Within B3LYP-D4/C-PCM, the aqueous oxidation of the Si-Ge bond of Si(GeH3)(OH)2-GeH3 (a cluster model of SiGe) by H2O2 with H3O⁺ (3 further explicit waters, etchant at 1 mol/L, its parts already together, multistep oxidation) (remark: this method missed its lab check; ωB97M-V's barriers for Ge and SiGe are far above those from measured etch rates) is found to have a Gibbs free energy increase at 25 °C between the two points that define the ωB97M-V barrier of 63.6 kJ mol⁻¹.

Within B3LYP-D4/C-PCM, acid hydrolysis of the Si–O bond in the SiO₂ cluster model Si(OH)₃-OSiH₃ by aqueous H₃O⁺ (2 further explicit waters, etchant at 1 mol/L, associative path) (remark: this method missed its lab check; probably too high, as the hydronium must stay beside the bond) is found to have a Gibbs free energy increase at 25 °C between the two points that define the ωB97M-V barrier of 91.2 kJ mol⁻¹.

Within B3LYP-D4/C-PCM, the aqueous cleavage of the Si-H bond of SiH(GeH3)F-H (a cluster model of SiGe) by water (3 further explicit waters, in pure water, associative path) (remark: this method missed its lab check) is found to have a Gibbs free energy increase at 25 °C between the two points that define the ωB97M-V barrier of 81.6 kJ mol⁻¹.

Y–O bond cleavage in the yttrium silicate cluster model Y(OH)₂(H₂O)–OSi(OH)₃ by HF with H₃O⁺ in aqueous solution (3 further explicit waters, etchant at 1 mol/L, its parts already together, a path on which the metal first binds the new group) was studied in B3LYP-D4/C-PCM (remark: this method missed its lab check; the metal has fewer neighbors than in many solids, so may react far more easily than its film; the metal may hold too few waters; ωB97M-V's barriers on metals are below measured ones; forms with a further bridge, which can be much lower, were left out), where its Gibbs free energy increase at 25 °C between the two points that define the ωB97M-V barrier equals 32.8 kJ mol⁻¹.